When an O atom (bonded to 2 Ga at 1.79 to 1.83 Å) in non-crystalline Ga-Zn oxide of metal composition Ga:Zn = 2:1 (pristine structure from quench run 3) is calculated with r2SCAN with semicore states (remark: such values missed their lab check; a learned potential made the glass), the NQCC C_Q for ¹⁷O is -5.62 MHz.